First-principles data

When hexagonal intermetallic LaIrZn (P-6m2) (+1.6% uniaxial strain along [1-100]) is calculated with HSE06, the lowest optical phonon frequency at Γ (imaginary shown as negative) is 61.46 cm-1.
When tetragonal intermetallic Mg2NbPd3 (P4/mmm) (+2% biaxial strain in the (100) plane, other dimensions held) is calculated with PBEsol (remark: without LO-TO splitting), the ω_max(Γ) is 267 cm-1.
We ran TASK on orthorhombic Ga3InNP2As (Pmm2) (+1.5% biaxial strain in the (001) plane) and found that its calculated Eg^dir is 0.792 eV.
When monoclinic NbWSe4 (niobium tungsten selenide) (P2/m) is calculated with HSE06 (remark: doubtful: it includes the strain energy of another functional's geometry), the formation enthalpy is -0.59 eV atom⁻¹.
When CuSn2 (Fm-3m) is calculated with vdW-DF-cx, the formation enthalpy is -0.01 eV atom⁻¹.
When orthorhombic ordered Ba0.5Sr0.5O2 (Cmmm) (+0.5% biaxial strain in the (100) plane) is calculated with r2SCAN, the lowest optical phonon frequency at Γ (imaginary shown as negative) is -78.74 cm-1, the average electronic part of the relative permittivity is 3.225 and the static refractive index n(0) averaged over directions is 1.796.
We ran AM05 on tetragonal intermetallic SrCaZn (P4/nmm) and found that its mean atomic volume is 33.9 Å³/atom.
We ran PBEsol on CaIn2PbBr6 (R3) (remark: doubtful) and found that its effective mass of electrons is 1.31 m₀.
When monoclinic intermetallic W7Ir (C2/m) is calculated with PBEsol, the Debye temperature from elastic constants is 357.2 K.
We ran r²SCAN+rVV10 on rhombohedral ordered In0.2Ga0.2Al0.6Sb (R3m) and found that its effective mass of electrons is 0.07 m₀.
We ran r2SCAN on cubic intermetallic TiIr7 (Fm-3m) (+2% biaxial strain in the (001) plane) and found that its lowest optical phonon frequency at Γ (imaginary shown as negative) is 92.11 cm-1.
We ran r²SCAN+D4+SOC on orthorhombic intermetallic Au5Cu (Pmmm) and found that its mean atomic volume is 16.2 Å³/atom.
When Ti3Si (Pm-3n) is calculated with PBEsol, the formation enthalpy is -0.51 eV atom⁻¹.
We ran PET-OMat-S (machine-learned potential) on orthorhombic intermetallic Zr6Cr3IrPt2 (Cmmm) and found that its G_VRH is 51.39 GPa, its E_Hill is 137.5 GPa, its largest normal-mode wavenumber at the simulation cell's Brillouin-zone center is 226.6 cm-1, its excess enthalpy over a mechanical mixture of P4/mmm Zr2CrPt and P4/mmm Zr2CrIr is 1.983 meV per atom, its Poisson's ratio (Hill) is 0.338 and its polycrystalline longitudinal sound velocity is 4.561 km s⁻¹.
When cubic titanium trialuminide (+1% biaxial strain in the (001) plane) is calculated with EAM (force field) (remark: without LO-TO splitting), the ω_max(Γ) is 387 cm-1.
When trigonal TaNb2VC4 (tantalum niobium vanadium carbide) (P3m1) is calculated with PBEsol, the lowest optical phonon frequency at Γ (imaginary shown as negative) is 98.15 cm-1.
We ran LDA on BeCdZn2Te4 (Cm) and found that its calculated band-gap energy is 1.12 eV.
We ran r2SCAN on wurtzite indium arsenide (-1.6% uniaxial strain along [0001]) and found that its ⟨ε⊥⟩ is 0.353 %.
When Al2CS (I-42d) is calculated with PET-OMat-S (machine-learned potential), the mean atomic volume is 15.5 Å³/atom.
We ran PBEsol on trigonal WHfZrO6 (tungsten hafnium zirconium oxide) (P312) and found that its calculated band-gap energy is 0.00 eV.
We ran PET-MAD-S 1.6 (machine-learned potential) on rhombohedral ordered Mg0.4Cd0.6S0.2Se0.8 (R3m) (+0.75% biaxial strain in the (0001) plane) and found that its energy relative to the unstrained structure is 0.819 meV per atom and its average in-plane stress (tensile positive) is 0.642 GPa.
We ran PET-OMAD-S (machine-learned potential) on CdCN2 (R-3m) (remark: without LO-TO splitting) and found that its ω_max(Γ) is 2030 cm-1.
We ran PET-OMat-S (machine-learned potential) on RuPtGa2 (P4/mmm) and found that its formation enthalpy is -0.46 eV atom⁻¹.
We ran PET-MAD-S 1.6 (machine-learned potential) on hexagonal intermetallic Nb4Cu3 (P6/mmm) and found that its mean atomic volume is 15.3 Å³/atom.